| Formula | System | Method | d_min(Cu–Cu) [angstrom] | Maximum Cu–Cu bond length [angstrom] | Cu(surface)-Hf(adsorbate) bond distance [angstrom] |
|---|---|---|---|---|---|
| adsorbate-free Cu(111) | surface Cu atom (bonded to 9 Cu, and to Hf of the adsorbate; 0.3 Å below the adsorbate-free surface's top heavy atom) beside intact adsorbed HfBr4, adsorbed at an areal density of 1.14/nm² | r2SCAN+rVV10 | 2.36 | 2.54 | 2.42 |